{"compound": "Zr₂VSe₅S", "space_group": "No. 8", "method": "r2SCAN", "remark": "doubtful: it includes the strain energy of another functional's geometry", "excess enthalpy over a mechanical mixture of P3̄1m VZr₂S₆ and P3̄1m VZr₂Se₆ [meV per atom]": -0.151}